At the PBE0-D3(BJ) level, the gas-phase reaction In(NMe2)3 + NH3 → In(NH2)(NMe2)2 + HNMe2 shows a magnitude of the imaginary vibrational frequency at the first-order saddle point of 1257 1/cm, a transition-state N-H bond length (bond being broken) of 1.266 Å, a transition-state In-N bond length (bond being broken) of 2.208 Å, a transition-state N-H bond length (bond being formed) of 1.348 Å and a transition-state In-N bond length (bond being formed) of 2.240 Å.

According to PBE0-D3(BJ), the gas-phase reaction Ti(OMe)4 + HF → TiF(OMe)3 + MeOH has a magnitude of the imaginary vibrational frequency at the first-order saddle point of 376 1/cm, a transition-state F-H bond length (bond being broken) of 1.118 Å, a transition-state Ti-O bond length (bond being broken) of 1.969 Å, a transition-state O-H bond length (bond being formed) of 1.217 Å and a transition-state Ti-F bond length (bond being formed) of 2.253 Å.

At the PBE0-D3(BJ) level, the gas-phase reaction Ti(OiPr)4 + NH3 → Ti(NH2)(OiPr)3 + iPrOH shows a magnitude of the imaginary vibrational frequency at the first-order saddle point of 831 1/cm, a transition-state N-H bond length (bond being broken) of 1.363 Å, a transition-state Ti-O bond length (bond being broken) of 2.131 Å, a transition-state O-H bond length (bond being formed) of 1.132 Å and a transition-state Ti-N bond length (bond being formed) of 2.107 Å.

According to PBE0-D3(BJ), the gas-phase reaction WF4 + NH3 → WF3(NH2) + HF has a magnitude of the imaginary vibrational frequency at the first-order saddle point of 158 1/cm, a transition-state N-H bond length (bond being broken) of 1.650 Å, a transition-state W-F bond length (bond being broken) of 2.672 Å, a transition-state F-H bond length (bond being formed) of 0.969 Å and a transition-state W-N bond length (bond being formed) of 2.008 Å.

According to PBE0-D3(BJ), the gas-phase reaction AlMe2(NHiPr) → AlMe2(NH2) + propene has a magnitude of the imaginary vibrational frequency at the first-order saddle point of 1215 1/cm, a transition-state C-H bond length (bond being broken) of 1.681 Å, a transition-state N-C bond length (bond being broken) of 1.559 Å and a transition-state N-H bond length (bond being formed) of 1.164 Å.

At the PBE0-D3(BJ) level, the gas-phase reaction SiH4 → SiH2 + H2 shows a magnitude of the imaginary vibrational frequency at the first-order saddle point of 1111 1/cm, a shortest Si-H distance in the transition state (breaking bond) of 1.524 Å, a longest Si-H distance in the transition state (breaking bond) of 1.636 Å and a H-H distance of the forming bond at the TS of 1.157 Å.

According to PBE0-D3(BJ), the gas-phase reaction Co(iPr-amd)2 → Co(iPr-amd)(CH3) + CH3CH(CH3)NC(CH3)NCHCH3 (iPr-amd: N,N'-diisopropylacetamidinate) has an abs(ν_imag) at the TS of 322 1/cm, a transition-state C–C bond length for the bond being broken of 2.127 Å, a breaking Co-N bond distance at the TS of 2.413 Å and a forming Co-C bond distance at the TS of 2.105 Å.

At the PBE0-D3(BJ) level, the gas-phase reaction Mo(NtBu)2(OiPr)2 → Mo(NtBu)2H(OiPr) + Me2CO shows a magnitude of the imaginary vibrational frequency at the first-order saddle point of 157 1/cm, a transition-state C-H bond length (bond being broken) of 1.962 Å, a transition-state Mo-O bond length (bond being broken) of 2.311 Å and a transition-state Mo-H bond length (bond being formed) of 1.765 Å.

At the PBE0-D3(BJ) level, the gas-phase reaction cyclo[C(CH2CH3)CH2CH2CH2CH2CH] → cyclo[C(CH2CH3)CHCH2CH2CHCH] + H2 shows an abs(ν_imag) at the TS of 1041 1/cm, a shortest C-H distance in the transition state (breaking bond) of 1.624 Å, a longest C-H distance in the transition state (breaking bond) of 1.638 Å and a H–H distance at the transition state (forming bond) of 0.907 Å.

At the PBE0-D3(BJ) level, the gas-phase reaction Sb(NEtMe)3 + H2O → Sb(NEtMe)2(OH) + HNEtMe shows a magnitude of the imaginary vibrational frequency at the first-order saddle point of 840 1/cm, a transition-state O-H bond length (bond being broken) of 1.278 Å, a transition-state Sb-N bond length (bond being broken) of 2.200 Å, a transition-state N-H bond length (bond being formed) of 1.209 Å and a transition-state Sb-O bond length (bond being formed) of 2.527 Å.

According to PBE0-D3(BJ), the gas-phase reaction Sc(OtBu)3 + H2O → Sc(OH)(OtBu)2 + tBuOH has a magnitude of the imaginary vibrational frequency at the first-order saddle point of 926 1/cm, a transition-state O-H bond length (bond being broken) of 1.201 Å, a transition-state Sc-O bond length (bond being broken) of 2.074 Å, a transition-state O-H bond length (bond being formed) of 1.232 Å and a transition-state Sc-O bond length (bond being formed) of 2.121 Å.

At the PBE0-D3(BJ) level, the gas-phase reaction TiCp2Cl2 + NH3 → TiCpCl2(NH2) + CpH shows a magnitude of the imaginary vibrational frequency at the first-order saddle point of 960 1/cm, a transition-state N-H bond length (bond being broken) of 1.239 Å, a transition-state Ti-C bond length (bond being broken) of 4.122 Å, a transition-state C-H bond length (bond being formed) of 1.497 Å and a transition-state Ti-N bond length (bond being formed) of 1.986 Å.